First-principles data

Task: estimate the r2SCAN result for rhombohedral ordered Ga0.2Al0.8N (R3m, #160).
Answer: energy of formation -1.41 eV/atom

Q: What does HSE06 give for SnSi4C2Ge3 (Imm2)?
A: The energy of formation is 0.32 eV/atom.

Q: What does PET-OMAD-S+D3(BJ) (machine-learned potential) give for Al5PSb4 (R3m)?
A: The energy of formation is -0.08 eV/atom.

Q: What does r²SCAN+SOC give for tetragonal HfTiNbGa (P4mm, #99)?
A: The energy of formation is -0.28 eV/atom.

Q: What does HSE06 give for monoclinic ordered Ba2Sn0.5Si0.5O4 (Pm, #6)?
A: The energy of formation is -2.61 eV/atom.

Q: What does HSE06 give for tetragonal LaIr2B2N (I4/mmm, #139) (remark: doubtful: it includes the strain energy of another functional's geometry)?
A: The energy of formation is -1.06 eV/atom.

Q: What does MACE-MPA-0 (machine-learned potential) give for tetragonal NiPt5Rh2 (I4/mmm, #139)?
A: The energy of formation is -0.03 eV/atom.

Task: estimate the r²SCAN+rVV10 result for orthorhombic ordered Ga0.2Al0.8P0.4As0.6 (Imm2, #44) (remark: doubtful: it includes the strain energy of another functional's geometry).
Answer: energy of formation -0.61 eV/atom

Task: estimate the r²SCAN+D3(BJ) result for monoclinic MgTiSiO5 (Cc, #9).
Answer: energy of formation -3.13 eV/atom

Task: estimate the r²SCAN+D3(BJ) result for trigonal ordered Hf0.8Ti0.2S1.2Se0.8 (P3m1, #156).
Answer: energy of formation -1.69 eV/atom

Q: What does PBEsol give for orthorhombic Rh5Sn3 (Cmmm, #65)?
A: The energy of formation is -0.42 eV/atom.

Q: What does PBEsol give for tetragonal La2PtNiB2N2 (P-4m2, #115)?
A: The energy of formation is -1.12 eV/atom.

Q: What does LDA give for tetragonal Ba2CuTeO6 (I4/mmm, #139) (remark: doubtful: it includes the strain energy of another functional's geometry)?
A: The energy of formation is -2.16 eV/atom.

Q: What does r²SCAN+SOC give for BaSnF6 (R-3)?
A: The energy of formation is -3.37 eV/atom.

Q: What does HSE06 give for rhombohedral ordered HfAs0.5P0.5 (R3m, #160) (remark: doubtful: it includes the strain energy of another functional's geometry)?
A: The energy of formation is -1.31 eV/atom.

Q: What does PBEsol give for rhombohedral ordered Hf0.5Zr1.5NiGa3 (R3m, #160)?
A: The energy of formation is -0.59 eV/atom.

Q: What does r2SCAN give for MgScZr (P4/nmm)?
A: The energy of formation is -0.04 eV/atom.

Q: What does r²SCAN+rVV10 give for cubic HfTiMoCu (F-43m, #216)?
A: The energy of formation is -0.09 eV/atom.

Q: What does SevenNet-l3i5 (machine-learned potential) give for monoclinic LaCuGa (C2/m, #12)?
A: The energy of formation is -0.44 eV/atom.

Q: What does GAM give for cubic ordered W0.5Mo0.5 (Fd-3m, #227)?
A: The energy of formation is 0.00 eV/atom.

Q: What does PET-OMat-S+D3(BJ) (machine-learned potential) give for BaAl2S2Se2 (Cccm)?
A: The energy of formation is -1.44 eV/atom.

Q: What does AM05 give for orthorhombic HfNb2Si6 (C222, #21)?
A: The energy of formation is -0.70 eV/atom.

Q: What does BEEF-vdW give for rhombohedral MgPb3S3Se (R3m, #160)?
A: The energy of formation is -0.78 eV/atom.

Task: estimate the optB86b-vdW result for monoclinic Ca2AgCuS4 (C2/m, #12) (remark: doubtful: it includes the strain energy of another functional's geometry).
Answer: energy of formation -1.21 eV/atom